First-principles data

Calculations on monoclinic In4S3Se3 (space group P2/m, #10) with r²SCAN+D3(BJ) yield a mean atomic volume of 24.3 Å³ per atom. With GGA-PBEsol, we obtain for Bi2RuFeO6 (space group R3) (+1% biaxial strain in the (0001) plane) an a-axis lattice constant of 5.674 angstrom, a cell parameter along the c axis of 13.06 angstrom, a mass density of 9.178 g/cm³, a nearest-neighbor distance averaged over all atoms of 2.078 angstrom, a shortest Ru–neighbor distance in the first coordination shell of 2.026 angstrom and a longest Ru–X distance (X = first-shell neighbor) of 2.030 angstrom. Calculations on rhombohedral Mo4CoNi (space group R-3m, #166) (at 1.5 GPa) with GGA-PBE yield a relative volume change of -0.883 %. With GGA-PBEsol, we obtain for monoclinic CdZnW2O8 (space group P2, #3) (-3% biaxial strain in the (001) plane) a longest O–X distance (X = first-shell neighbor) of 2.402 angstrom and a strain component in the direction normal to (001) of 2.726 %. Calculations on orthorhombic Fe2CoPd (space group Pmmm, #47) (-0.5% biaxial strain in the (010) plane) with MACE-MPA-0 (machine-learned potential) yield a ΔE vs. the undeformed cell of 0.257 meV per atom and a direction-averaged in-plane stress σ_ip (positive for tension) of -0.632 GPa. With DFT-LDA, we obtain for tetragonal ZrO2 (zirconia) (space group I41/amd, #141) (on the lattice of TiO2) an electron effective mass of 0.45 m₀. With GGA-PBEsol, we obtain for rhombohedral HgZn4S5 (space group R3m, #160) a harmonic mean of the directional hole effective masses of 0.416 m₀. With PET-OMat-S (machine-learned potential), we obtain for hexagonal TiWNS (space group P-6m2, #187) an isotropic shear modulus μ (Hill approximation) of 47.58 GPa, an E_VRH of 130.0 GPa, a c11 of 199.5 GPa, a c12 of 103.6 GPa, a c13 of 181.4 GPa and a c33 of 299.4 GPa.